First-principles data

cubic CoGaGeRu(110) surface (F-43m, No. 216), thickness t = 10.4 Å by AM05 (remark: doubtful: it includes the strain energy of another functional's geometry) -> γ_surf 1.4 J/m²
orthorhombic NiO3Y(001) surface (Pnma, No. 62), thickness t = 7.7 Å by HSE06 -> valence band maximum below the vacuum level 6.8 eV